{"compound": "AcAu2Cd4", "space_group": "P42/mnm", "system": "(211) surface", "method": "r²SCAN", "surface formation energy [J m-2]": 0.77}
{"compound": "Y2MoRu3", "space_group": "R-3m", "method": "r2SCAN+rVV10", "K_0 [GPa]": 170}
{"compound": "AlIn₃P₄", "space_group": "I4̄2m", "method": "derived from a search for surface states (r2SCAN+rVV10)", "remark": "may differ on a face or cut of like energy", "semi-local surface gap normalised to the bulk value, E_g,surf/E_g,bulk [%]": 87}
{"compound": "VScB₄", "space_group": "P6/mmm", "system": "(112̄4) face", "method": "r²SCAN", "surface formation energy [J m-2]": 2.94}
{"compound": "CuGeAsS", "space_group": "Pmn2₁", "system": "(0 1 0) face", "method": "r²SCAN", "remark": "on (010), nearest to S", "r²SCAN barrier height E_b for dissociative chemisorption of gaseous H₂ [eV]": 1.933, "ΔE‡_diss(H₂*, r²SCAN) [eV]": 2.01, "r2SCAN transition-state energy for H₂ dissociation [eV]": 1.93}
{"compound": "Ti₃Te₄", "space_group": "C2/m", "method": "r2SCAN+rVV10", "magnetization M [μB/atom]": 0.05}
{"compound": "Mg₄NaP₃", "space_group": "R3̄m", "system": "Hᵢ", "method": "r²SCAN", "total magnetic moment of the cell with one extra H atom relative to the pristine cell [μ_B]": 0.00}
{"compound": "Zn₂CaAs₂", "space_group": "P3̄m1", "method": "r2SCANh", "magnetization M [μB/atom]": 0.00}
{"compound": "Zr₁₅MnPb₁₆O₄₈", "space_group": "P1", "method": "r²SCAN", "density [g/cm3]": 7.98, "signed distance to the hull of all other phases (positive above) [meV/atom]": 42, "E_coh per atom [eV per atom]": 6.02}
{"compound": "Bi₆In₂Ca₅", "space_group": "Pbam", "method": "r2SCAN+rVV10", "K_0 [GPa]": 36}
{"compound": "Ba₂LiNa₆", "space_group": "P3̄m1", "method": "r2SCAN+rVV10", "atomic volume [A^3/atom]": 42.2}
{"compound": "Pt₃Ac", "space_group": "Pm3̄m", "method": "r²SCAN", "magnetization M [μB/atom]": 0.00}
{"compound": "InLuO₃", "space_group": "P6₃cm", "method": "r2SCANh", "calculated bandgap [eV]": 3.16}
{"compound": "Ga₂Cd₄HgSe₈", "space_group": "I4̄m2", "method": "r2SCAN+rVV10", "atomic volume [A^3/atom]": 27.0}
{"compound": "Te2SeO7", "space_group": "Pmn21", "method": "r2SCAN+D4", "ΔE_f [eV per atom]": -0.93}
{"compound": "TaHfB₄", "space_group": "P6/mmm", "method": "r²SCAN", "ΔE_f [eV per atom]": -0.89}
{"compound": "olivine-type Mg₂SiSe₄", "method": "r2SCANh", "magnetization M [μB/atom]": 0.00}
{"compound": "zinc-blende AlP", "space_group": "F-43m", "system": "(110) surface", "method": "HSE06, as a correction to r2SCAN+rVV10", "IP (HSE06) [eV]": 6.19, "HSE06 electron affinity [eV]": 3.96}
{"compound": "ZrP2O6F2", "space_group": "P-3m1", "method": "r2SCAN+D4", "magnetization M [μB/atom]": 0.00}
{"compound": "InAsSe", "space_group": "Pnma", "method": "HSE", "calculated bandgap [eV]": 1.25}
{"compound": "CuPbAsS₃", "space_group": "Pmn2₁", "method": "r2SCAN+rVV10", "ΔE_f [eV per atom]": -0.40}
{"compound": "SnCa₂O₄", "space_group": "Pbam", "method": "a learned potential, on slabs that it relaxed and DFT didn't", "weighted surface energy ⟨γ⟩ from the Wulff construction (slabs optimised with an ML potential, not with DFT) [J m-2]": 1.28, "relative area of the predominant {hkl} family on the equilibrium crystal shape (ECS), from MLIP-optimized slabs without DFT reoptimization [%]": 39, "equilibrium crystal shape (ECS) flatness (slabs relaxed by ML potential, not DFT)": 1.054, "Wulff shape elongation (MLIP-relaxed slabs, no DFT relaxation)": 1.45, "sphericity Ψ of the Wulff construction from slabs optimized with a machine-learned interatomic potential and not with DFT": 0.90}
{"compound": "MoCu₇Sr₁₆O₂₈", "space_group": "P1", "method": "r2SCAN+U", "elastic shear modulus [GPa]": 48, "modulus of elasticity [GPa]": 124}
{"compound": "InPdPr", "space_group": "P6̄2m", "system": "(112̄1) face", "method": "r²SCAN", "surface formation energy [J m-2]": 1.02}